Formula, Space group, Method, Bulk modulus B_0 [GPa]
rhombohedral Mo₃NiSi₄, R3, r2SCAN, 209
Sr2Am2O5, Cmcm, r2SCAN, 104
Sc9Ti11Si12, P-62m, r2SCAN, 117
cubic Ni₆GaGe, Fm-3m, r2SCAN, 209
monoclinic Mg₂ScO₂(BO₃), P2/m, r2SCAN, 159
CoNi3Si4, Pm, r2SCAN, 190
CsSc2ThAsTe3, P-3m1, r2SCAN, 48
monoclinic Hf₆Nb₄₃Ge₂₃, Pm, r2SCAN, 179